formula & symmetry & functional & ⟨d⟩ from the Zn site to its 6 NNs [Å] \\
\hline
Pb3Sn2ZnTe6 & C2/m & DFT (r2SCAN) & 2.991 \\
Zn2Sn2S3Se & Cm, #8 & DFT (PBEsol) & 2.769 \\